Relaxed structures from a DFT study of interstitial C near the interface of SiO2 on 4H-SiC(11-20)

They can include metastable forms and reference structures, such as a clean host or a free molecule. Learned potentials proposed many of the starting structures, and made any amorphous part.

A periodic cell (C81H4O57Si106, charge -1, net moment 1 μB), relaxed in r2SCAN:
248
Lattice="10.6618 0 0 0 10.0772 0 0.455 0.5969 26.1351" pbc="T T T"
C 8.133 2.143 0.484
Si 2.839 0.182 0.601
C 2.854 2.105 0.568
C 4.59 7.104 0.628
C 10.089 7.248 0.641
Si 6.379 7.649 0.632
C 6.455 9.547 0.581
Si 8.157 0.242 0.665
Si 6.36 2.751 0.749
Si 4.605 5.213 0.702
C 1.12 9.541 0.718
Si 1.051 2.664 0.758
C 0.97 4.558 0.753
C 6.37 4.621 0.793
Si 9.955 5.378 0.752
Si 1.21 7.694 0.836
Si 5.481 0.178 2.138
Si 9.051 2.765 2.108
Si 9.088 7.798 2.126
Si 0.16 0.197 2.195
C 0.151 2.083 2.243
C 5.492 2.067 2.237
Si 3.729 2.696 2.174
C 3.721 4.58 2.223
C 9.065 4.649 2.239
C 7.316 7.135 2.175
Si 3.763 7.737 2.222
C 3.709 9.642 2.17
C 9.047 9.69 2.171
Si 1.946 5.191 2.269
Si 7.288 5.249 2.292
C 2.027 7.06 2.313
C 9.957 7.138 3.622
Si 2.837 0.189 3.734
Si 8.146 0.256 3.697
C 2.826 2.083 3.725
C 8.156 2.129 3.672
C 4.685 7.123 3.728
Si 6.435 7.757 3.733
C 1.062 9.626 3.736
C 6.392 9.643 3.692
Si 1.042 2.71 3.783
Si 6.383 2.72 3.767
C 1.05 4.593 3.795
C 6.393 4.607 3.807
Si 4.621 5.225 3.774
Si 9.94 5.239 3.799
Si 1.085 7.732 3.775
Si 9.042 7.856 5.084
C 9.016 9.718 5.221
Si 0.165 0.194 5.283
Si 5.506 0.184 5.27
C 0.158 2.073 5.301
C 5.502 2.078 5.299
Si 3.722 2.707 5.283
Si 9.04 2.692 5.272
C 3.72 4.59 5.303
C 9.056 4.565 5.325
Si 1.937 5.218 5.331
C 2.067 7.111 5.251
C 7.313 7.139 5.295
Si 3.796 7.74 5.266
C 3.736 9.635 5.273
Si 7.305 5.236 5.354
C 10.23 7.426 6.311
Si 1.23 7.821 6.75
Si 2.853 0.207 6.828
C 8.145 2.045 6.832
C 2.838 2.084 6.823
C 4.616 7.108 6.836
C 6.368 9.613 6.831
C 1.094 9.69 6.83
Si 8.144 10.227 6.824
Si 1.044 2.673 6.852
Si 6.376 2.692 6.855
C 1.036 4.546 6.852
C 6.374 4.585 6.868
Si 4.597 5.213 6.855
Si 6.4 7.723 6.867
Si 9.863 5.035 6.987
C 9.665 6.705 7.366
C 10.788 2.033 8.4
C 5.467 2.063 8.396
Si 8.989 2.608 8.432
Si 3.689 2.699 8.378
C 3.679 4.587 8.393
Si 1.877 5.219 8.384
Si 7.238 5.186 8.429
C 1.901 7.119 8.367
Si 3.696 7.722 8.378
C 3.696 9.614 8.381
C 9.011 9.564 8.387
Si 5.471 10.241 8.385
Si 10.8 10.213 8.382
C 8.956 4.431 8.504
C 7.137 7.086 8.485
Si 8.9 7.665 8.597
C 2.777 2.051 9.905
Si 0.996 2.678 9.945
C 1.008 4.571 9.947
Si 4.551 5.193 9.946
C 4.524 7.085 9.943
Si 0.981 7.707 9.928
C 0.997 9.601 9.941
C 6.317 9.599 9.948
Si 2.777 10.231 9.918
Si 8.103 10.202 9.946
C 8.091 2 9.968
Si 6.329 2.669 9.96
C 6.325 4.557 9.97
Si 9.883 5.182 9.95
Si 6.283 7.713 9.982
C 9.872 7.08 10.082
Si 3.64 2.667 11.448
C 5.415 2.052 11.506
C 10.75 2.064 11.52
Si 8.974 2.668 11.489
C 3.658 4.548 11.485
C 9.001 4.555 11.506
Si 1.891 5.197 11.491
Si 7.223 5.188 11.498
C 1.878 7.089 11.481
C 7.232 7.088 11.501
Si 3.646 7.699 11.457
C 3.645 9.591 11.475
C 8.979 9.598 11.501
Si 5.412 10.239 11.479
Si 10.756 10.238 11.485
Si 9.008 7.715 11.569
C 2.703 2.02 12.931
C 4.603 7.021 12.932
C 8.051 2.031 13.032
Si 4.557 5.144 13.026
Si 9.907 5.211 13.017
Si 1.027 7.725 13.037
Si 6.339 7.722 12.995
C 0.963 9.603 13.034
C 6.269 9.614 13.02
Si 2.729 10.218 13.005
Si 8.049 10.213 13.022
Si 0.985 2.709 13.073
Si 6.296 2.673 13.065
C 1.042 4.606 13.075
C 6.339 4.555 13.059
C 9.913 7.093 13.103
Si 3.815 7.665 14.425
Si 3.528 2.578 14.457
Si 8.938 2.715 14.477
C 8.995 4.593 14.532
Si 7.245 5.285 14.535
C 7.217 7.146 14.547
C 3.683 9.507 14.502
C 8.946 9.547 14.513
Si 10.66 10.201 14.534
C 5.316 2.024 14.593
C 10.686 2.022 14.604
C 3.681 4.482 14.615
Si 1.948 5.311 14.622
C 2.036 7.192 14.557
Si 8.978 7.689 14.603
Si 5.409 10.208 14.605
H 8.463 9.945 15.413
H 2.83 2.062 15.65
O 4.708 7.251 15.773
O 3.017 9.47 15.829
O 5.431 2.681 15.909
O 6.391 4.994 15.902
O 0.918 5.053 15.858
O 9.635 6.907 15.944
O 0.52 9.45 15.893
O 6.151 9.454 15.871
O 8.429 2.312 16.007
O 0.32 2.418 16.012
Si 4.942 4.272 16.009
Si 9.971 5.3 15.964
Si 6.246 7.806 16.001
Si 1.746 8.393 15.975
Si 9.672 2.781 16.968
O 9.581 4.396 17.27
O 4.306 4.612 17.447
O 1.633 7.587 17.364
O 6.897 7.476 17.458
O 9.695 2.031 18.367
Si 7.152 8.147 18.919
O 8.601 8.895 18.945
Si 4.542 4.278 18.998
Si 1.726 7.8 18.955
O 5.852 9.097 19.146
O 3.314 8.024 19.205
O 4.051 2.786 19.293
O 0.634 8.944 19.344
O 6.112 4.361 19.354
O 3.657 10.418 19.633
Si 4.398 9.028 19.847
Si 9.307 2.106 19.928
O 3.714 5.289 19.922
O 1.389 6.499 19.867
Si 9.828 9.214 19.98
O 7.755 2.468 20.135
Si 3.305 1.751 20.25
O 1.721 2.045 20.239
O 7.194 7.122 20.161
O 9.667 0.653 20.494
Si 6.876 3.72 20.632
O 10.155 3.199 20.756
Si 2.449 5.716 20.823
Si 0.985 2.994 21.322
O 7.757 4.883 21.307
O 9.713 8.366 21.339
O 1.704 4.433 21.44
O 4.606 8.645 21.4
Si 7.186 6.362 21.588
O 5.806 3.274 21.735
O 3.729 1.79 21.804
O 3.027 6.624 22.038
O 5.664 6.348 22.151
Si 4.429 7.372 22.381
Si 5.019 2.225 22.658
O 8.117 7.012 22.738
O 1.035 2.292 22.788
Si 9.002 8.364 22.784
O 5.933 0.945 22.95
O 8.013 9.6 23.082
Si 7.226 0.685 23.89
O 8.105 2.054 23.887
O 4.467 7.919 23.891
O 10.178 8.325 23.896
O 4.565 2.915 24.029
O 10.072 3.789 24.017
Si 0.887 3.147 24.156
O 2.258 4.03 24.317
O 7.619 4.586 24.404
Si 8.671 3.328 24.721
Si 3.669 3.686 25.115
Si 10.349 9.017 25.343
O 6.509 10.491 25.343
O 7.487 7.438 25.434
Si 4.008 8.38 25.36
O 4.35 5.118 25.511
Si 7.799 5.814 25.484
O 1.006 10.001 25.483
O 3.916 10.02 25.457
O 9.181 10.143 25.468
O 0.783 2.481 25.628
O 2.514 7.776 25.648
H 6.043 2.907 25.721
O 9.409 5.656 25.652
H 1.955 5.55 26.02

A periodic cell (C81H4O57Si106), relaxed in r2SCAN:
248
Lattice="10.6618 0 0 0 10.0772 0 0.455 0.5969 26.1351" pbc="T T T"
C 8.138 2.155 0.495
Si 2.839 0.191 0.595
C 2.857 2.112 0.569
C 4.593 7.112 0.63
Si 6.382 7.661 0.636
C 6.455 9.558 0.586
Si 8.156 0.254 0.672
Si 4.609 5.222 0.701
C 10.092 7.259 0.685
C 1.121 9.55 0.721
Si 1.054 2.67 0.753
Si 6.364 2.762 0.75
C 0.971 4.565 0.76
C 6.375 4.633 0.803
Si 9.961 5.39 0.77
Si 1.216 7.705 0.842
Si 5.479 0.188 2.135
Si 9.055 2.78 2.111
Si 0.16 0.208 2.192
C 0.151 2.092 2.244
C 5.494 2.077 2.24
Si 3.73 2.702 2.169
C 3.724 4.586 2.226
C 7.321 7.146 2.191
Si 3.766 7.744 2.218
Si 9.088 7.812 2.164
C 3.708 9.649 2.169
C 9.046 9.703 2.187
C 9.07 4.665 2.264
Si 1.95 5.197 2.268
Si 7.291 5.261 2.297
C 2.028 7.066 2.321
Si 2.836 0.194 3.726
Si 8.138 0.286 3.692
C 2.825 2.087 3.723
C 8.157 2.156 3.681
C 4.693 7.127 3.726
C 9.955 7.157 3.705
Si 6.436 7.769 3.734
C 1.061 9.634 3.735
C 6.39 9.655 3.693
Si 1.043 2.714 3.777
Si 6.381 2.73 3.767
C 1.05 4.598 3.799
C 6.399 4.617 3.814
Si 4.627 5.228 3.77
Si 9.943 5.25 3.823
Si 1.093 7.743 3.777
Si 9.008 7.933 5.127
C 2.09 7.098 5.231
C 9.003 9.767 5.22
Si 0.161 0.204 5.272
Si 5.498 0.191 5.264
C 0.158 2.081 5.303
C 5.499 2.08 5.298
Si 3.72 2.699 5.278
Si 9.038 2.705 5.284
C 3.729 4.582 5.302
Si 1.96 5.208 5.316
C 7.309 7.153 5.315
Si 3.807 7.741 5.252
C 3.732 9.632 5.267
C 9.069 4.594 5.373
Si 7.3 5.242 5.356
C 10.212 7.453 6.36
Si 1.273 7.764 6.724
Si 2.844 0.184 6.82
Si 8.125 0.174 6.821
C 2.832 2.063 6.821
C 8.134 2.058 6.834
C 4.605 7.106 6.829
C 1.066 9.642 6.815
C 6.356 9.62 6.827
Si 1.051 2.658 6.85
Si 6.364 2.693 6.853
C 1.08 4.537 6.855
C 6.369 4.585 6.867
Si 4.595 5.21 6.853
Si 6.369 7.734 6.859
Si 9.95 5.011 7.012
C 9.762 6.736 7.404
C 10.782 2.024 8.39
C 5.463 2.059 8.394
Si 8.984 2.611 8.422
Si 3.686 2.684 8.378
C 3.691 4.573 8.393
Si 1.907 5.202 8.397
Si 7.215 5.173 8.433
C 1.915 7.1 8.358
Si 3.7 7.715 8.377
C 3.686 9.604 8.375
C 8.988 9.565 8.373
Si 5.46 10.24 8.382
Si 10.787 10.197 8.374
C 8.958 4.451 8.482
C 7.104 7.074 8.463
Si 8.823 7.687 8.58
C 2.774 2.042 9.901
Si 0.994 2.665 9.944
C 1.007 4.561 9.94
Si 4.553 5.184 9.95
C 4.521 7.076 9.937
Si 0.986 7.703 9.912
C 0.99 9.592 9.928
C 6.309 9.595 9.94
Si 2.772 10.223 9.915
Si 8.091 10.207 9.942
C 8.09 2.006 9.958
Si 6.323 2.661 9.96
C 6.326 4.548 9.969
Si 9.882 5.17 9.954
C 9.867 7.074 10.014
Si 6.271 7.708 9.978
Si 3.637 2.659 11.448
C 5.412 2.045 11.501
C 10.748 2.056 11.513
Si 8.974 2.66 11.487
C 3.658 4.54 11.48
C 9.001 4.548 11.494
Si 1.891 5.188 11.489
Si 7.222 5.181 11.496
C 1.872 7.081 11.464
C 7.231 7.081 11.482
Si 3.642 7.692 11.454
Si 9.004 7.709 11.535
C 3.64 9.583 11.467
C 8.976 9.592 11.481
Si 5.406 10.233 11.477
Si 10.753 10.231 11.479
C 2.702 2.013 12.927
C 4.601 7.014 12.923
C 8.05 2.023 13.022
C 6.34 4.548 13.05
Si 4.557 5.136 13.027
Si 9.91 5.204 13.007
Si 1.027 7.719 13.027
Si 6.337 7.716 12.988
C 0.96 9.597 13.022
C 6.266 9.608 13.011
Si 2.727 10.212 13.003
Si 8.046 10.205 13.013
Si 0.985 2.701 13.072
Si 6.296 2.666 13.062
C 1.043 4.599 13.066
C 9.911 7.087 13.063
Si 3.815 7.659 14.422
Si 3.529 2.571 14.457
Si 8.938 2.708 14.471
C 8.996 4.587 14.516
Si 7.247 5.278 14.529
C 7.218 7.139 14.534
C 2.034 7.185 14.547
C 3.682 9.501 14.497
C 8.947 9.538 14.496
Si 10.659 10.195 14.527
C 5.317 2.018 14.588
C 10.686 2.015 14.598
C 3.683 4.475 14.611
Si 1.952 5.304 14.619
Si 8.978 7.682 14.578
Si 5.408 10.201 14.603
H 8.46 9.929 15.398
H 2.828 2.053 15.647
O 0.92 5.04 15.848
O 4.714 7.242 15.762
O 3.017 9.459 15.823
O 5.429 2.673 15.902
O 6.394 4.985 15.892
O 9.649 6.901 15.908
O 0.52 9.443 15.882
O 6.155 9.446 15.861
O 8.425 2.308 15.996
O 0.314 2.411 16.004
Si 4.945 4.265 16.012
Si 9.975 5.292 15.953
Si 6.251 7.798 16
Si 1.744 8.384 15.975
Si 9.666 2.776 16.965
O 9.574 4.393 17.255
O 4.311 4.609 17.445
O 6.911 7.468 17.449
O 1.628 7.579 17.36
O 9.688 2.03 18.362
Si 7.158 8.136 18.919
Si 4.544 4.283 19.002
Si 1.725 7.797 18.954
O 8.606 8.883 18.952
O 5.854 9.081 19.135
O 3.311 8.031 19.195
O 4.035 2.8 19.301
O 0.633 8.938 19.344
O 6.116 4.355 19.352
O 3.679 10.424 19.627
Si 4.402 9.025 19.84
Si 9.307 2.103 19.928
O 3.727 5.308 19.918
O 1.392 6.494 19.866
Si 9.83 9.21 19.988
O 7.756 2.464 20.14
O 1.718 2.023 20.245
O 7.195 7.112 20.162
Si 3.305 1.747 20.252
O 9.667 0.651 20.492
Si 6.878 3.717 20.634
O 10.159 3.198 20.75
Si 2.455 5.715 20.82
Si 0.988 2.988 21.316
O 7.757 4.878 21.316
O 1.721 4.421 21.429
O 9.723 8.372 21.356
O 4.607 8.641 21.394
Si 7.186 6.358 21.592
O 5.805 3.273 21.735
O 3.727 1.786 21.809
O 3.026 6.621 22.041
O 5.665 6.347 22.16
Si 4.428 7.37 22.377
Si 5.018 2.224 22.656
O 8.115 7.012 22.744
O 1.032 2.298 22.791
Si 9.004 8.361 22.796
O 5.934 0.946 22.956
O 8.022 9.601 23.101
Si 7.227 0.689 23.892
O 8.107 2.058 23.902
O 4.464 7.921 23.89
O 10.168 8.308 23.926
O 4.569 2.916 24.033
O 10.075 3.804 24.029
Si 0.889 3.154 24.154
O 2.258 4.04 24.324
O 7.625 4.596 24.417
Si 8.675 3.336 24.722
Si 3.673 3.693 25.109
O 7.496 7.45 25.447
Si 4.008 8.385 25.354
Si 10.344 9.016 25.36
O 6.51 10.498 25.351
O 4.355 5.122 25.516
Si 7.806 5.825 25.49
O 1.008 9.994 25.49
O 3.914 10.024 25.458
O 9.186 10.149 25.486
O 0.786 2.484 25.629
H 6.048 2.918 25.724
O 9.413 5.669 25.676
O 2.516 7.778 25.66
H 1.951 5.558 26.023

A periodic cell (C81H4O57Si106), relaxed in r2SCAN:
248
Lattice="10.6618 0 0 0 10.0772 0 0.455 0.5969 26.1351" pbc="T T T"
C 8.09 2.106 0.489
Si 2.789 0.15 0.586
C 2.813 2.073 0.562
C 4.543 7.069 0.641
Si 6.331 7.616 0.638
C 6.403 9.512 0.58
Si 8.101 0.204 0.674
Si 1.009 2.631 0.728
Si 6.318 2.718 0.742
C 0.923 4.525 0.744
Si 4.562 5.181 0.697
C 10.037 7.216 0.707
C 1.065 9.504 0.662
C 6.327 4.589 0.791
Si 9.91 5.345 0.756
Si 1.165 7.659 0.842
Si 5.424 0.145 2.127
Si 0.108 0.166 2.107
Si 9.011 2.721 2.103
C 0.11 2.046 2.209
C 5.449 2.032 2.232
Si 3.687 2.663 2.164
C 3.676 4.546 2.218
C 9.017 4.613 2.242
C 7.256 7.103 2.2
Si 3.704 7.707 2.226
Si 9.032 7.764 2.203
C 3.656 9.612 2.168
C 8.991 9.653 2.189
Si 1.902 5.149 2.258
Si 7.239 5.218 2.285
C 1.971 7.016 2.324
C 1.022 9.581 3.603
Si 2.784 0.172 3.722
Si 8.073 0.191 3.707
C 2.791 2.061 3.73
C 8.117 2.081 3.685
Si 6.359 7.725 3.743
C 6.317 9.607 3.693
Si 0.998 2.67 3.753
Si 6.347 2.68 3.755
C 1.006 4.543 3.786
C 6.338 4.571 3.792
Si 4.567 5.205 3.761
Si 9.901 5.196 3.786
C 4.592 7.104 3.758
C 9.9 7.103 3.758
Si 1.027 7.69 3.771
Si 10.67 0.141 5.019
C 0.091 2.007 5.23
C 8.93 9.602 5.24
Si 5.466 0.168 5.274
C 5.486 2.059 5.298
Si 3.72 2.711 5.27
Si 9.011 2.683 5.263
C 3.697 4.583 5.298
C 9.007 4.563 5.311
Si 1.898 5.134 5.333
Si 7.231 5.199 5.323
C 1.921 7.04 5.293
C 7.227 7.094 5.294
Si 3.682 7.714 5.305
Si 8.993 7.707 5.291
C 3.658 9.617 5.308
C 0.806 9.349 6.42
Si 8.151 0.187 6.837
C 2.934 2.148 6.841
C 8.145 2.077 6.843
C 4.579 7.108 6.841
C 9.864 7.055 6.839
Si 0.992 7.559 6.812
Si 6.356 7.734 6.841
C 6.365 9.625 6.837
Si 3.002 0.29 6.924
Si 1.021 2.351 6.879
Si 6.36 2.689 6.858
C 1.015 4.496 6.866
C 6.351 4.58 6.867
Si 9.912 5.147 6.856
Si 4.575 5.211 6.851
C 1.162 0.345 7.187
C 5.491 2.075 8.421
Si 3.721 2.733 8.406
Si 8.989 2.729 8.426
C 3.7 4.607 8.41
C 9.005 4.599 8.408
Si 1.901 5.18 8.39
Si 7.24 5.227 8.402
C 1.906 7.12 8.392
C 7.247 7.124 8.386
Si 3.697 7.727 8.383
Si 9.034 7.731 8.393
C 3.746 9.611 8.435
C 9.055 9.631 8.398
Si 5.511 10.256 8.414
C 10.73 2.158 8.555
Si 10.772 0.298 8.673
C 2.796 2.082 9.924
Si 4.588 5.227 9.949
Si 9.919 5.222 9.938
C 4.592 7.116 9.919
C 9.924 7.118 9.936
Si 6.372 7.74 9.931
C 8.117 2.078 9.964
Si 1.021 2.743 10.021
Si 6.354 2.704 9.971
C 1.041 4.615 9.976
C 6.363 4.595 9.952
Si 1.034 7.735 9.957
C 6.375 9.627 9.954
Si 2.81 10.263 9.961
Si 8.139 10.261 9.954
C 1.035 9.62 10.068
C 5.452 2.083 11.513
Si 3.676 2.696 11.466
Si 9.015 2.706 11.498
C 3.705 4.578 11.486
C 9.043 4.594 11.479
Si 1.942 5.235 11.508
Si 7.265 5.222 11.484
C 1.94 7.123 11.488
C 7.287 7.12 11.462
Si 3.714 7.733 11.455
Si 9.059 7.751 11.483
C 3.697 9.622 11.496
C 9.024 9.639 11.496
Si 5.46 10.269 11.492
C 10.788 2.099 11.58
Si 10.8 10.274 11.579
C 4.658 7.052 12.925
C 2.747 2.051 12.951
C 8.094 2.063 13.029
C 6.388 4.586 13.043
Si 4.607 5.175 13.03
Si 9.961 5.247 12.996
C 9.964 7.13 13.028
Si 1.085 7.759 13.047
Si 6.394 7.754 12.977
C 6.319 9.645 13.024
Si 2.782 10.249 13.036
Si 8.096 10.243 13.029
Si 1.031 2.744 13.12
Si 6.341 2.704 13.071
C 1.093 4.641 13.082
C 1.017 9.634 13.095
Si 3.867 7.693 14.427
Si 3.58 2.609 14.474
Si 8.984 2.748 14.476
C 9.048 4.627 14.506
Si 7.298 5.314 14.52
C 7.273 7.174 14.521
C 3.736 9.535 14.522
C 9.001 9.573 14.512
C 5.368 2.054 14.602
C 10.731 2.054 14.643
C 3.735 4.514 14.616
Si 2.001 5.341 14.633
C 2.085 7.219 14.564
Si 9.032 7.717 14.557
Si 5.462 10.235 14.62
Si 10.711 10.233 14.585
H 8.499 9.94 15.415
H 2.878 2.099 15.667
O 4.768 7.269 15.761
O 3.064 9.49 15.843
O 5.475 2.711 15.916
O 6.447 5.021 15.884
O 0.968 5.063 15.86
Si 10.023 5.326 15.948
O 9.712 6.937 15.881
O 0.564 9.477 15.94
O 6.213 9.472 15.873
O 8.442 2.362 15.992
Si 4.996 4.306 16.015
Si 6.305 7.823 15.993
Si 1.79 8.415 15.996
O 0.333 2.445 16.054
Si 9.667 2.821 16.983
O 9.597 4.443 17.254
O 4.356 4.645 17.446
O 6.951 7.471 17.442
O 1.669 7.584 17.365
O 9.638 2.062 18.371
Si 7.172 8.114 18.924
Si 4.553 4.271 18.996
Si 1.736 7.774 18.963
O 8.613 8.871 18.97
O 3.315 8.014 19.229
O 5.864 9.047 19.151
O 3.979 2.806 19.265
O 6.123 4.284 19.354
O 0.64 8.904 19.363
O 3.712 10.419 19.602
O 1.402 6.451 19.843
Si 9.298 2.09 19.945
O 3.763 5.308 19.925
Si 4.411 9.013 19.855
Si 9.839 9.192 20.002
O 7.204 7.066 20.145
Si 3.287 1.731 20.221
O 1.695 1.977 20.223
O 7.745 2.406 20.206
O 9.698 0.641 20.486
O 10.156 3.195 20.746
Si 6.863 3.671 20.658
Si 2.467 5.687 20.807
Si 0.987 2.959 21.296
O 7.737 4.84 21.328
O 1.751 4.376 21.401
O 9.712 8.36 21.37
O 4.598 8.64 21.415
Si 7.167 6.324 21.582
O 3.699 1.769 21.781
O 5.773 3.252 21.751
O 3.008 6.605 22.032
O 5.644 6.33 22.142
Si 4.41 7.352 22.377
Si 4.979 2.192 22.651
O 8.089 6.977 22.736
O 1.012 2.271 22.771
Si 8.971 8.326 22.798
O 5.892 0.91 22.948
O 7.985 9.564 23.1
Si 7.182 0.65 23.886
O 8.066 2.015 23.895
O 4.435 7.875 23.9
O 10.115 8.243 23.941
O 4.517 2.869 24.029
O 10.033 3.758 24.018
Si 0.851 3.116 24.136
O 2.214 4.01 24.318
O 7.58 4.55 24.41
Si 8.634 3.292 24.715
Si 3.627 3.656 25.103
O 6.466 10.457 25.344
O 7.441 7.408 25.445
Si 3.964 8.337 25.36
Si 10.296 8.963 25.365
O 0.981 9.918 25.431
O 4.311 5.084 25.508
Si 7.758 5.783 25.48
O 3.877 9.977 25.459
O 9.154 10.109 25.496
O 0.753 2.432 25.603
H 6 2.873 25.716
O 9.368 5.636 25.655
O 2.474 7.723 25.667
H 1.904 5.526 26.012

A periodic cell (C81H4O57Si106, charge -2), relaxed in r2SCAN:
248
Lattice="10.6618 0 0 0 10.0772 0 0.455 0.5969 26.1351" pbc="T T T"
C 8.059 2.134 0.481
Si 2.762 0.176 0.6
C 2.783 2.103 0.56
C 6.376 9.539 0.587
Si 8.072 0.229 0.679
Si 0.981 2.669 0.72
C 0.905 4.566 0.737
Si 4.539 5.207 0.715
C 4.521 7.096 0.651
C 10.014 7.25 0.71
Si 6.309 7.642 0.655
C 1.034 9.541 0.655
Si 6.286 2.742 0.754
C 6.304 4.614 0.8
Si 9.889 5.378 0.767
Si 1.142 7.702 0.863
Si 0.083 0.195 2.111
Si 5.385 0.169 2.145
Si 8.983 2.75 2.109
C 0.082 2.082 2.177
C 5.411 2.058 2.232
Si 3.65 2.686 2.185
C 3.651 4.571 2.223
C 8.996 4.643 2.244
C 7.236 7.127 2.205
Si 3.682 7.743 2.25
Si 9.012 7.799 2.218
C 3.619 9.644 2.176
C 8.963 9.685 2.177
Si 1.886 5.207 2.262
Si 7.216 5.242 2.303
C 1.951 7.069 2.34
C 0.966 9.615 3.605
Si 8.042 0.211 3.71
C 2.749 2.085 3.739
C 8.065 2.108 3.666
Si 0.971 2.758 3.71
C 6.287 9.628 3.688
Si 2.727 0.191 3.768
Si 6.303 2.698 3.766
C 1.002 4.62 3.771
C 6.314 4.592 3.801
Si 4.54 5.214 3.784
Si 9.885 5.238 3.793
C 4.574 7.111 3.766
C 9.882 7.134 3.755
Si 1 7.742 3.812
Si 6.338 7.749 3.761
Si 10.617 0.331 4.982
C 10.655 2.21 5.101
Si 8.953 2.761 5.234
C 8.927 9.629 5.21
Si 5.434 0.167 5.293
C 5.459 2.063 5.309
Si 3.667 2.682 5.325
C 3.671 4.577 5.319
C 8.974 4.628 5.312
Si 7.214 5.236 5.334
C 1.892 7.102 5.338
C 7.225 7.125 5.299
Si 3.666 7.731 5.323
Si 9.011 7.748 5.303
C 3.656 9.607 5.294
Si 1.877 5.181 5.356
C 0.884 0.38 6.405
Si 8.17 0.183 6.82
C 8.15 2.078 6.824
Si 0.986 2.264 6.782
C 4.579 7.098 6.85
C 9.909 7.092 6.84
Si 6.353 7.738 6.849
C 6.372 9.624 6.835
C 2.892 2.059 6.888
Si 6.362 2.678 6.862
C 1.017 4.508 6.867
C 6.351 4.574 6.869
Si 4.57 5.199 6.866
Si 9.935 5.176 6.852
Si 2.814 10.231 6.887
Si 1.064 7.632 6.951
C 1.253 9.37 7.322
C 5.51 2.051 8.424
Si 3.725 2.675 8.402
Si 9.06 2.664 8.395
C 3.72 4.553 8.419
C 9.039 4.558 8.4
Si 1.921 5.123 8.402
Si 7.265 5.195 8.398
C 7.263 7.092 8.386
Si 3.711 7.717 8.405
Si 9.049 7.718 8.381
C 3.79 9.6 8.448
C 9.045 9.602 8.382
Si 5.52 10.233 8.415
C 10.802 2.013 8.503
C 1.962 7.003 8.47
Si 0.18 10.19 8.523
C 2.823 2.037 9.941
Si 4.609 5.189 9.941
Si 9.946 5.184 9.926
C 4.627 7.078 9.934
C 9.948 7.084 9.935
Si 6.397 7.714 9.93
Si 8.176 10.23 9.936
C 8.155 2.047 9.951
Si 1.04 2.661 9.985
Si 6.386 2.669 9.957
C 1.052 4.54 9.982
C 6.389 4.56 9.955
Si 1.069 7.701 9.967
C 6.412 9.601 9.96
Si 2.835 10.214 9.954
C 1.056 9.587 10.093
C 5.479 2.045 11.514
Si 3.699 2.653 11.459
Si 9.043 2.667 11.481
C 3.728 4.537 11.49
C 9.066 4.558 11.479
Si 1.96 5.183 11.497
Si 7.29 5.188 11.476
C 1.965 7.073 11.51
C 7.315 7.084 11.468
Si 3.738 7.693 11.455
Si 9.087 7.717 11.472
C 3.724 9.58 11.509
C 9.052 9.602 11.497
Si 5.487 10.228 11.482
C 10.808 2.054 11.579
Si 10.83 10.233 11.568
C 4.684 7.014 12.936
C 2.77 2.01 12.957
C 8.117 2.025 13.024
C 6.411 4.549 13.045
Si 4.629 5.137 13.02
Si 9.984 5.209 12.986
C 9.989 7.092 13.032
Si 1.111 7.722 13.047
Si 6.418 7.719 12.972
C 6.346 9.609 13.029
Si 2.806 10.206 13.033
Si 8.124 10.204 13.016
Si 1.052 2.701 13.105
Si 6.364 2.665 13.061
C 1.114 4.598 13.087
C 1.042 9.595 13.11
Si 3.889 7.656 14.428
Si 3.601 2.571 14.469
Si 9.005 2.71 14.46
C 9.07 4.59 14.504
Si 7.319 5.278 14.514
C 7.297 7.138 14.526
Si 9.056 7.681 14.548
C 3.761 9.498 14.528
C 9.024 9.536 14.511
C 5.39 2.018 14.602
C 10.749 2.015 14.639
C 3.756 4.476 14.615
Si 2.02 5.302 14.627
C 2.107 7.181 14.577
Si 5.488 10.199 14.613
Si 10.734 10.195 14.58
H 8.518 9.902 15.412
H 2.911 2.071 15.676
O 4.79 7.237 15.773
O 5.502 2.68 15.92
O 0.99 5.029 15.865
O 6.469 4.99 15.887
Si 10.044 5.292 15.936
O 9.731 6.902 15.885
O 6.236 9.441 15.879
O 3.087 9.456 15.855
O 8.456 2.331 15.984
Si 5.018 4.273 16
Si 6.327 7.792 15.985
Si 1.808 8.387 15.989
O 0.582 9.451 15.952
O 0.349 2.408 16.06
Si 9.678 2.793 16.967
O 9.617 4.413 17.253
O 4.375 4.624 17.434
O 1.673 7.572 17.375
O 6.961 7.451 17.452
O 9.624 2.042 18.365
Si 7.167 8.108 18.922
Si 4.559 4.289 18.989
Si 1.722 7.788 18.962
O 8.598 8.883 18.983
O 5.857 9.039 19.15
O 3.294 8.047 19.249
O 3.972 2.835 19.294
O 6.127 4.301 19.362
O 0.623 8.916 19.363
O 3.741 10.446 19.612
Si 9.294 2.102 19.936
O 3.767 5.347 19.896
O 1.393 6.469 19.852
Si 4.41 9.026 19.864
Si 9.826 9.207 20.01
Si 3.29 1.746 20.238
O 1.693 1.97 20.226
O 7.745 2.425 20.215
O 7.198 7.069 20.154
O 9.69 0.657 20.496
O 10.163 3.217 20.713
Si 6.857 3.685 20.671
Si 2.475 5.704 20.794
Si 0.986 2.972 21.284
O 7.727 4.854 21.346
O 1.77 4.38 21.368
O 9.703 8.377 21.379
O 4.597 8.652 21.423
Si 7.158 6.34 21.598
O 5.754 3.266 21.747
O 3.686 1.783 21.799
O 3.008 6.615 22.026
O 5.635 6.348 22.155
Si 4.401 7.372 22.397
Si 4.966 2.215 22.67
O 8.08 7.004 22.738
O 0.992 2.305 22.761
Si 8.957 8.356 22.809
O 5.883 0.936 22.951
O 7.967 9.596 23.084
Si 7.175 0.678 23.9
O 8.047 2.051 23.885
O 4.404 7.901 23.91
O 10.098 8.276 23.946
O 4.499 2.911 24.029
O 10.007 3.789 23.999
Si 0.83 3.158 24.129
O 2.203 4.042 24.296
O 7.562 4.585 24.41
Si 8.613 3.324 24.727
Si 3.605 3.687 25.119
O 6.444 10.478 25.34
O 7.416 7.434 25.448
Si 3.94 8.367 25.384
Si 10.272 8.997 25.379
O 0.949 9.957 25.416
O 4.291 5.117 25.511
Si 7.735 5.809 25.499
O 3.853 10.007 25.46
O 9.115 10.135 25.483
O 0.732 2.47 25.582
H 5.973 2.91 25.719
O 9.348 5.663 25.657
O 2.448 7.76 25.677
H 1.879 5.573 26.004
